GaPtRh2Sc4 in R-3m, No. 166 by r2SCAN → Vzz(Pt) -0.55 ×10²¹ V/m², (Vxx − Vyy)/Vzz at the Pt site 0.00
Nb3S6Zr in P6322, No. 182 by r2SCAN → Vzz(Zr) -7.64 ×10²¹ V/m², (Vxx − Vyy)/Vzz at the Zr site 0.68, size of the Zr NMR quadrupolar coupling CQ 32.5 MHz, maximum zirconium nuclear quadrupole resonance (NQR) frequency 9.07 MHz, Vzz(S) 1.97 ×10²¹ V/m², (Vxx − Vyy)/Vzz at the S site 0.48